At the EAM (force field) level, Fe2PdNi(100) surface [I4/mmm, No. 139] (9.0 Å thin film) shows a surface energy of 1.68 J/m².
At the WC level, chalcopyrite In0.5Ga0.5Sb(110) surface (13.4 Å thin film) (remark: doubtful: it includes the strain energy of another functional's geometry) shows a surface energy of 0.52 J/m².